At the r2SCAN + T-matrix and Boltzmann transport level, a Be atom occupying an In lattice site in bixbyite In$_2$O$_3$ (Ia$\bar{3}$) (beryllium relaxed away from the ideal C2 indium position, +3 charged defects at 1×10²⁰ per cm³, scattering by free carriers omitted) (remark: this method missed its lab check on dopants that give free carriers; the defect's scattering is probably a little low) shows an avg. phonon-defect scattering rate (ΔIFC only, f = 0.5 THz) of 0.15 ns⁻¹, an avg. phonon-defect scattering rate (ΔIFC only, f = 1 THz) of 2.4 ns⁻¹, an avg. phonon-defect scattering rate (ΔIFC only, f = 1.5 THz) of 13 ns⁻¹, an avg. phonon-defect scattering rate (ΔIFC only, f = 2 THz) of 52 ns⁻¹, an avg. phonon-defect scattering rate (ΔIFC only, f = 3 THz) of 140 ns⁻¹ and an avg. phonon-defect scattering rate (ΔIFC only, f = 4 THz) of 130 ns⁻¹.

At the HSE06 (partly with r2SCAN force constants) + T-matrix and Boltzmann transport level, a Ca atom occupying a C lattice site in 4H-SiC (4H polytype, hexagonal C site, charge state +2, Ca relaxed off-center, free-carrier scattering neglected, defect concentration 1×10²⁰ cm⁻³) (remark: the same calculation in r2SCAN missed its lab check on dopants that give free carriers; the defect's scattering is probably a little low; rough, as its electronic state depends on the k-points) shows an avg. phonon-defect scattering rate (ΔIFC only, f = 2 THz) of 0.92 ns⁻¹, an avg. phonon-defect scattering rate (ΔIFC only, f = 3 THz) of 8.1 ns⁻¹, an avg. phonon-defect scattering rate (ΔIFC only, f = 4 THz) of 97 ns⁻¹, an avg. phonon-defect scattering rate (ΔIFC only, f = 6 THz) of 180 ns⁻¹, an avg. phonon-defect scattering rate (ΔIFC only, f = 8 THz) of 180 ns⁻¹ and an avg. phonon-defect scattering rate (ΔIFC only, f = 12 THz) of 170 ns⁻¹.

At the HSE06 (partly with r2SCAN force constants) + T-matrix and Boltzmann transport level, Bi on Ga's site in beta-Ga2O3 (C2/m) (octahedral Ga site, neutral, 1e20 defects/cm³) (remark: the same calculation in r2SCAN missed its lab check; the longest shear waves are probably too slow) shows an avg. phonon-defect scattering rate (ΔIFC only, f = 1 THz) of 0.54 ns⁻¹.

According to PBEsol (partly with r2SCAN force constants) + T-matrix and Boltzmann transport, a Fe interstitial in cubic diamond (C) (1×10²⁰ cm⁻³ of defects in the +2 charge state, neglecting phonon-carrier scattering) (remark: the same calculation in r2SCAN missed its lab check on dopants that give free carriers; from a small supercell, whose images affect the defect strongly) has an avg. phonon-defect scattering rate (ΔIFC only, f = 4 THz) of 6.4 ns⁻¹, an avg. phonon-defect scattering rate (ΔIFC only, f = 6 THz) of 75 ns⁻¹, an avg. phonon-defect scattering rate (ΔIFC only, f = 8 THz) of 500 ns⁻¹, an avg. phonon-defect scattering rate (ΔIFC only, f = 12 THz) of 180 ns⁻¹, an avg. phonon-defect scattering rate (ΔIFC only, f = 16 THz) of 220 ns⁻¹ and an avg. phonon-defect scattering rate (ΔIFC only, f = 24 THz) of 190 ns⁻¹.